First-principles data

Compound  Case  Theory  Remark  Fermi-referenced Rh 3d5/2 XPS binding energy calibrated to a single measured peak [eV]  Rh 3d5/2 CLS relative to the substrate component [eV]
bare Rh(111)  surface Rh atom (bonded to H and 9 Rh, and to Si of the adsorbate; 0.2 Å above the adsorbate-free surface's top heavy atom) beside reacted SiH(NMe2)3 (split into C6H18N3Si (on Rh) and H (on Rh)), coverage 1.01 per nm²  RPBE ΔSCF on r2SCAN+rVV10 geometries  its lab check passed, but had no case like this; other products may be lower  307.09  -0.13